[HSE06 hybrid DFT] silver bismuth titanium oxide AgBiTi₂O₆ (R3, No. 146): static εr = 130.2
[r2SCAN+rVV10] PdGeS₃ (C2/m, No. 12): static εr = 8.2